| Compound | Symmetry | Case | Functional | Remark | Surface formation energy [J/m2] | measured |
|---|---|---|---|---|---|---|
| Fe4Co | R-3m | (10-11) surface, 6.2 Å film | EAM (force field) | - | 1.68 | - |
| hexagonal CdSe(10-10) surface | - | 11.2 Å thick film | PET-OMat-S (machine-learned potential) | - | 0.23 | - |
| LiMnAs | P4/nmm | (100) surface, 3.8 Å film | PET-OMat-S (machine-learned potential) | not the ground state | 0.71 | - |
| AuCu3Sn4(10-10) surface | P-3m1, #164 | 7.2 Å thick film | GGA-PBE | doubtful: it includes the strain energy of another functional's geometry | 0.76 | - |
| TaW2(001) surface | Fmmm, #69 | 13.5 Å thick film | GGA-PBE | doubtful: it includes the strain energy of another functional's geometry | 3.25 | - |
| Al | Fm-3m | (001) surface, 6.0 Å film | PET-OMat-S (machine-learned potential) | - | 0.92 | Al (Fm-3m): mean surface energy = 1.08 J/m² (at the melting point) |
| corundum-type Ti2O3 | R-3c | (0001) surface, 9.3 Å film | r²SCAN | doubtful: it includes the strain energy of another functional's geometry | 1.84 | - |
| GaTaC2(11-20) surface | R3m, #160 | 6.9 Å thick film | PET-MAD-S 1.6 (machine-learned potential) | - | 2.03 | - |
| CdZn2Se3(11-20) surface | P3m1, #156 | 8.1 Å thick film | PET-OMAD-S (machine-learned potential) | - | 0.33 | - |
| chalcopyrite CuGaSe2(110) surface | - | 7.9 Å thick film | PBE+D3(BJ) | doubtful: it includes the strain energy of another functional's geometry | 0.59 | - |
| CoNi2Cu(110) surface | Pmm2, #25 | 4.0 Å thick film | SevenNet-0 (machine-learned potential) | - | 1.65 | - |
| HfNi2Sb(10-10) surface | P63/mmc, #194 | 11.0 Å thick film | PET-OMat-S (machine-learned potential) | - | 1.94 | - |
| CaMnSi | P4/nmm | (100) surface, 5.8 Å film | LDA | doubtful: it includes the strain energy of another functional's geometry | 1.41 | - |
| 2H-Ag(10-10) surface | - | 7.5 Å thick film | LDA | doubtful: it includes the strain energy of another functional's geometry | 1.19 | Ag (Fm-3m): mean surface energy = 1.14 J/m² (crystal-vapor) |
| SnMgO2(010) surface | P21/m, #11 | 7.0 Å thick film | MACE-MPA-0 (machine-learned potential) | - | 0.64 | - |
| m-HfO2(010) surface | - | 7.7 Å thick film | GGA-PBEsol | - | 2.73 | - |
| zinc-blende CdTe(110) surface | F-43m, #216 | 11.7 Å thick film | revPBE | doubtful: it includes the strain energy of another functional's geometry | 0.14 | - |
| TiSi2-type TiGe2(001) surface | - | 4.4 Å thick film | GGA-PBE | - | 1.30 | - |
| tetragonal CsO2(001) surface | I4/mmm, #139 | 14.3 Å thick film | GGA-PBEsol | - | 0.11 | - |
| TiTaAl4(010) surface | Amm2, #38 | 7.8 Å thick film | SevenNet-l3i5 (machine-learned potential) | - | 1.68 | - |
| YTlBr4 | Cmmm | (010) surface, 5.2 Å film | GGA-PBE | doubtful: it includes the strain energy of another functional's geometry | 0.03 | - |
| NaLaTi2O6(100) surface | I-42m, #121 | 5.5 Å thick film | GGA-PBE | - | 0.72 | - |
| InAl3As4 | Cm | (010) surface, 8.2 Å film | MACE-MPA-0 (machine-learned potential) | - | 0.56 | - |
| CsCl-type SiRu(110) surface | - | 10.3 Å thick film | r²SCAN | - | 1.70 | - |